Calculated properties

The reaction Al(py)* + pyridine(g) → Al(py)2* (py = pyridine) at a top Al atom (originally bonded to 5 F) on (11-20) face of alpha-AlF3 (1.39 nm² cell) was studied in RPBE//r2SCAN+rVV10 (remark: not checked against measurements; a state may be metastable), where its reaction energy of ligand uptake equals -0.04 eV.
The reaction Zr(acac)* + F* + Hacac(g) → Zr(acac)2* + HF(g) at a top Zr atom (originally bonded to 6 F; already out on the surface, 6.4 Å from its lattice site) on fluorinated monoclinic ZrO2(-111), with 18.0 F per nm² (in a rebuilt form of the surface, 1.33 nm² cell) was studied in RPBE//r2SCAN+rVV10 (remark: not checked against measurements; includes a rearrangement of the surface; the last uptake includes an O atom's return to its site; the surface has many rebuilt forms, and lower ones may exist; the surface is metastable, as it has a lower form), where its reaction energy of ligand uptake equals 0.20 eV.